Calculated properties

Crystal; Symmetry; Case; Theory; Density of states within about 0.4 eV of the Fermi level [states/eV per atom]
CoNiCu₂Al₆; P3m1; Li_{Cu} defect (next to 8 Al and 3 Co), sublattice concentration 1/6; DFT (PBEsol); 0.243